We ran GGA-PBEsol on the (100) facet of Ni₃AuIn₂ (I4mm) (7.8 Å film) and found that its density of states within about 0.2 eV of the Fermi energy is 0.727 states/eV per atom.
We ran PBE+D3(BJ) on SrCuO2 (Cmcm) and found that its density of states within about 0.2 eV of the Fermi energy is 0.174 states/eV per atom.
We ran LDA on the (10-10) facet of MgAl (R-3m) (4.4 Å film) (remark: doubtful) and found that its density of states within about 0.2 eV of the Fermi energy is 0.490 states/eV per atom.
We ran GGA-PBEsol on the (110) facet of ScVMnCo (P4mm) (8.3 Å film) (remark: doubtful) and found that its density of states within about 0.2 eV of the Fermi energy is 1.101 states/eV per atom.
When LaMnAs (P4/nmm) is calculated with r²SCAN+rVV10, the density of states within about 0.2 eV of the Fermi energy is 0.750 states/eV per atom, the spin polarization near the Fermi level is -73.17 % and the largest local spin magnetic moment μ_spin is 3.188 μB.
When the (110) facet of TaMo₄ (I4/m) (5.0 Å film) is calculated with rev-vdW-DF2, the density of states within about 0.2 eV of the Fermi energy is 1.021 states/eV per atom.
We ran PBEsol+U on the (010) surface of GdYGe2 (Amm2) (4.3 Å film) (remark: doubtful) and found that its density of states within about 0.2 eV of the Fermi energy is 0.657 states/eV per atom and its spin polarization near the Fermi level is -3.67 %.
When the (110) facet of rock-salt hafnium monocarbide (13.0 Å film) is calculated with GGA-PBE, the density of states within about 0.2 eV of the Fermi energy is 0.301 states/eV per atom.